{"compound": "B1 magnesium oxide", "system": "B replacing Mg paired with a Mg-site vacancy (BMg–VMg), charge -1, atom: Mg with 6 O at 2.02 to 2.53 Å, 3.9 Å from the defect", "method": "r2SCAN", "ground-state Bader charge of Mg [e]": 1.66, "Δq_Bader(Mg) relative to the pristine bulk [e]": -0.01}